[HSE06] diamond cubic Si, Pd_{Si}, charge +1, spin 1/2, about C3v symmetry, nucleus: Si with 4 Si at 2.35 to 2.37 Å, 7.83 Å from the atom with the most spin, mean of 3 alike (remark: the isotropic part lacks core polarization): weakest principal silicon-29 hyperfine coupling = -4.99 MHz, middle principal silicon-29 HFC value by magnitude = -5.25 MHz, ²⁹Si A-tensor eigenvalue of greatest magnitude = -10.1 MHz